Simulation summary

With RPBE//r2SCAN+rVV10, we obtain for the reaction H(surface) + 1/2 Cl2(g) → Cl(surface) + 1/2 H2(g) on (2×1) Ge(100) with H on every dimer atom, one each, after 6.3 nm⁻² of the H is displaced by Cl (1.28 nm² surface cell) (remark: r2SCAN+rVV10 missed its lab check on metals) a mean differential reaction energy over the range from zero to this coverage of -1.35 eV.
With RPBE//r2SCAN+rVV10, we obtain for the reaction HBr(g) → Br(surface) + 1/2 H2(g) on initially adsorbate-free CoSi$_2$(111) with an outermost Si-Co-Si trilayer, bearing 0.9 adsorbed Br atoms per nm² (1.10 nm² surface cell) (remark: not checked against measurements) a mean differential reaction energy over the range from zero to this coverage of -0.75 eV.
Calculations on the reaction I(g) → I(surface) on initially bare ZrN(100), after adsorbing 7.2 I per nm² (0.84 nm² cell) with rev-vdW-DF2//r2SCAN+rVV10 (remark: not checked against measurements) yield a mean differential reaction energy over the range from zero to this coverage of -2.92 eV.
With RPBE//r2SCAN+rVV10, we obtain for the reaction H(g) → H(surface) on initially bare NbN(100), after adsorbing 20.6 H per nm² (0.78 nm² cell) (remark: not checked against measurements; a rebuilt layer, which a real surface needn't reach) a mean differential reaction energy over the range from zero to this coverage of -2.33 eV.